Computed values

DFT-r2SCAN run on low-density a-InGaZnO4 model with ρ = 5.24 g·cm⁻³, O atom (bonded to 3 In and 1 Ga; to 3 In without the defect; 3.58 Å from the defect) at an O vacancy (charge 0; the missing O was bonded to 2 In and 1 Zn; nearest metals In at 1.6 Å, In at 1.7 Å, Zn at 2.2 Å, Ga at 3.2 Å and Zn at 3.3 Å) (remark: such values missed their lab check; a learned potential made the glass) finished: nuclear quadrupole coupling constant C_Q of ¹⁷O = 1.96 MHz, EFG asymmetry parameter η = 0.30